First-principles data

At the DFT-PBEsol level, a Ti-on-Cu substitution (Ti_Cu) in 3R β-CuCNS (R3m, #160) (site fraction 1/16) shows a total spin magnetic moment of the cell of 3 μ_B and a maximum atom-resolved spin moment of 1.250 μ_B.

At the DFT-r2SCAN level, a Si-on-P substitution (Si_P) in palmierite-type Ba3P2O8 (site fraction 1/8) shows a total spin magnetic moment of the cell of 1 μ_B and a maximum atom-resolved spin moment of 0.300 μ_B.

At the DFT (LDA) level, a neutral Cu interstitial in HgBr2 (P-3m1) (27-atom cell) (remark: doubtful: the moment doesn't fit the electron count, so bands are partly filled on this k-mesh) shows a total spin magnetic moment of the cell of 0.504 μ_B and a maximum atom-resolved spin moment of 0.114 μ_B.

At the DFT-HSE06 level, the (010) orthorhombic Mo3GeSi5 surface (Imm2, #44) (thickness t = 9.6 Å) shows a work function of 4.7 eV.

According to HISS, triclinic Co3NiPt4 (P1, #1) has a net spin moment of 1.1 Bohr magnetons per atom.

According to DFT-PBEsol, the (110) cubic VMnFeCo surface (F-43m, #216) (thickness t = 6.0 Å) (remark: doubtful) has an electronic density of states near the Fermi level (within about 0.2 eV) of 0.817 states/eV per atom, a DOS spin polarization near E_F of -26.19 % and a maximum atom-resolved spin moment of 2.772 μ_B.

According to DFT-HSE06, the (11-20) rhombohedral V3Ru3Ga2 surface (R3m, #160) (thickness t = 6.3 Å) (remark: doubtful: it includes the strain energy of another functional's geometry) has an E_surf of 2.6 J/m².

According to DFT-PBEsol, a Se-on-S substitution (Se_S) (4-fold site) in rhombohedral Pd3S8 (R-3, #148) (site fraction 1/24) has a substitutional energy of 0.2 eV.

At the DFT (LDA) level, the (100) tetragonal RbMgBi surface (P4/nmm, #129) (thickness t = 12.4 Å) shows an ionization potential (IP) of 3.6 eV.

At the DFT-PBEsol level, a Mg-on-Al substitution (Mg_Al) (next to 2 P and 2 Sb) in triclinic ordered Ga0.75Al0.25P0.875Sb0.125 (P1, #1) (site fraction 1/4) shows a substitutional energy of 0.4 eV.

According to DFT-r2SCAN, a neutral Fe vacancy defect (Vac_Fe) in tetragonal Mg2FePd9 (P4/mmm, #123) (relative to the pure elements, supercell of 48 atoms) has a formation energy E_f of 1.8 eV.

At the r2SCAN+rVV10 level, hexagonal TiCuAl (P-6m2, #187) shows an enthalpy of formation of -0.3 eV atom⁻¹.

At the HSE03 level, the (10-10) hexagonal Mg2RhSi surface (P6_3/mmc, #194) (thickness t = 10.8 Å) shows a work function of 3.6 eV.

At the r2SCAN+SOC level, the (11-20) trigonal RaCd2P2 surface (P-3m1, #164) (thickness t = 11.0 Å) (remark: doubtful: it includes the strain energy of another functional's geometry) shows an E_surf of 0.6 J/m².

At the DFT-r2SCAN level, a (100) slab of Zr4N5 (thickness of about 11 Å, with substitution of the outermost N by O) shows a theoretical band gap of 0.0 eV.

According to MACE-MPA-0 (machine-learned potential), a Ti-on-Zr substitution (Ti_Zr) in tetragonal ZrPd5As (P4/mmm, #123) (site fraction 1/4) has a substitutional energy of 0.8 eV.

According to DFT-r2SCAN, Be substituting for Co in Heusler MnCo2Si (Fm-3m) (1 in 16) has a cell parameter a of 5.578 Å, a mean distance between the dopant and its 8 nearest neighbours of 2.402 Å and a change in cell volume per atom of -0.338 %.

At the DFT-HSE06 level, Sc2Mn2O7 (Fd-3m) shows a theoretical maximum gap around the Fermi energy of 3.016 eV, a theoretical energy gap between occupied and unoccupied states of 3.016 eV and a maximum atom-resolved spin moment of 2.771 μ_B.

According to DFT-PBEsol, the (001) orthorhombic Ba3GeO surface (Pnma, #62) (thickness t = 14.9 Å) has an ionization potential (IP) of 1.8 eV.

At the DFT-PBEsol level, K2Li3AgV2O8 (P-4) shows an electron band mass of 1.92 m₀.

According to HSEsol, the (100) triclinic Pd13Sn2 surface (P-1, #2) (thickness t = 9.0 Å) has a theoretical band gap of 0.0 eV.

At the r2SCAN+D3(BJ) level, the (110) surface of CsCl-type CsH (Pm-3m) (13.1 Å film) (remark: doubtful: the cell, or its vacuum, may be too small for this result) shows a conduction band minimum below the vacuum level of 0.4 eV.

According to DFT-PBEsol, Y2Pt3AuAl4 (P-4m2) has an electronic density of states near the Fermi level (within about 0.4 eV) of 0.575 states/eV per atom.

At the DFT (LDA) level, the (10-10) rhombohedral PtNi3 surface (R-3m, #166) (thickness t = 6.8 Å) shows an electronic density of states near the Fermi level (within about 0.2 eV) of 1.880 states/eV per atom, a DOS spin polarization near E_F of -72.70 % and a maximum atom-resolved spin moment of 0.800 μ_B.

According to DFT-r2SCAN, the (101) surface of Ti2Ag (I4/mmm) (8.4 Å film) has an average nearest-neighbor distance of 2.749 Å, a slab thickness d between the centres of the outermost atoms of 7.171 Å and a shortest nearest-neighbor distance of 2.648 Å.

According to DFT-PBEsol, the (010) orthorhombic CoPt3Ni3 surface (Imm2, #44) (thickness t = 5.4 Å) has a work function of 5.2 eV.

According to PET-MAD-S 1.6 (machine-learned potential), the (11-20) rhombohedral Cs4BeP2 surface (R-3m, #166) (thickness t = 12.0 Å) has an E_surf of 0.3 J/m².

At the DFT-r2SCAN level, a neutral Cu antisite on the Zn site (Cu_Zn) (site 1 of 2) in tetragonal AgCuZn2 (I-4m2, #119) (relative to the pure elements, supercell of 36 atoms) shows a formation energy E_f of 0.2 eV.

According to optB88-vdW, a neutral Zr vacancy (site 1 of 3) in HfZr3S7Se (P3m1) (36-atom cell, from the pure elements) (remark: doubtful: it includes the strain energy of another functional's geometry) has a formation energy E_f of 7.5 eV.

According to DFT-PBEsol, a neutral Nb vacancy defect (Vac_Nb) in hexagonal Zr3Nb2Ge3 (P6_3/mcm, #193) (relative to the pure elements, supercell of 32 atoms) has a formation energy E_f of 2.2 eV.

According to DFT-r2SCAN, a neutral Co vacancy defect (Vac_Co) (14-fold site) in tetragonal Ru2Co2PtAl5 (P4mm, #99) (relative to the pure elements, supercell of 40 atoms) has a formation energy E_f of 1.2 eV.

At the HSE12+SOC level, the (100) monoclinic Y2IrNi surface (P2_1/m, #11) (thickness t = 15.6 Å) shows an electronic density of states near the Fermi level (within about 0.2 eV) of 0.389 states/eV per atom.